According to r²SCAN+D4, F2O6V2Zr [#12] has a cell volume per atom of 15.4 Å³/atom.
According to r²SCAN, BiTe [P-3m1] has a width of the energy window where the principal components of Re ε differ in sign of 0.00 eV, a C* of 2, a lightness in CIE L*a*b* colour space of 90, a colour coordinate a* of -1, a CIELAB b* of -1 and a flat-surface solar absorptance of 31 %.